Calculated properties

crystal  space group  system  theory  remark  result
HgSnAs2  I-42d  -  PBEsol  -  elastic stiffness coefficient c44 32.37 GPa; Poisson's ratio (Voigt–Reuss–Hill average) 0.313; v_L (polycrystal) 3.539 km/s; transverse acoustic velocity v_T in polycrystalline form 1.848 km/s; θ_D^el 202.4 K
TaPt  Amm2  keeping the MoPt lattice  PBEsol  -  lowest ω_opt(Γ) (< 0 if imaginary) 100.7 cm⁻¹
CdZnGeSe4  I-4  -  r²SCAN  without LO-TO splitting  maximum zone-center phonon frequency (no LO-TO splitting) 280 cm⁻¹
Na3Ag3Sb2  R-3m  -  PBEsol  -  cell volume per atom 25.0 A^3/atom